Computed values

| compound | case | method | remark | defect-induced shift in the In 3d binding energy of the same atom [eV] |
|---|---|---|---|---|
| a-HfO₂-coated a-InGa₃Zn₂O₈ | In atom (bonded to 6 O at 2.05 to 2.35 Å; 3.6 Å from the defect's centre; 2.4 Å into the amorphous InGa3Zn2O8 from the interface) at an O vacancy with added 2 H (charge +4; 1.0 Å into the amorphous HfO2 from the interface) in a stack | r²SCAN ΔSCF on HSE06 geometries | atoms' shifts narrowly missed their lab check; one small model of the interface; includes a wider rearrangement of the stack; the passivant doesn't stay bonded at the defect | 0.49 |